Calculated properties

amorphous ZrF4, top Zr atom (originally bonded to 6 F) carrying 4 Br (the surface has 4 F fewer), 1.39 nm² cell
functional: r²SCAN+rVV10
remark: a state may be metastable; one site of one small amorphous model
atomic charge of Zr from Bader analysis: 2.52 e
Σq_Bader over the ligands: -2.17 e
Zr atom outward displacement: 0.15 angstrom
length of the shortest bond between Zr and a surface atom: 2.02 angstrom
number of bonds still linking the Zr atom to the surface: 3

β-ZrF4(100) with one ZrF4 adunit, added Zr atom (originally bonded to 6 F) carrying 3 OCH3 (the surface has 3 F fewer), 1.54 nm² surface cell
functional: r²SCAN+rVV10
atomic charge of Zr from Bader analysis: 2.70 e
Σq_Bader over the ligands: -1.69 e
Zr atom outward displacement: 0.07 angstrom
length of the shortest bond between Zr and a surface atom: 2.18 angstrom
number of bonds still linking the Zr atom to the surface: 2